Q: What does hybrid DFT (HSE06) give for YAgS$_{2}$ (P3m1, No. 156)?
A: The theoretical minimum direct band gap is 3.290 eV.

Q: What does DFT (LDA) give for Na4H4TeS3 (P1)?
A: The average electron effective mass is 0.25 m_e.

Task: estimate the PET-OMAD-S (machine-learned potential) result for TiMo$_{2}$Si$_{2}$C$_{5}$ (R3m, No. 160).
Answer: volume per atom 12 A^3/atom

Task: estimate the PET-MAD-S 1.6+D3(BJ) (machine-learned potential) result for RbKBr$_{2}$F$_{2}$ (Cmcm, No. 63) ((100) in-plane biaxial strain of +3%).
Answer: volume per atom 26 A^3/atom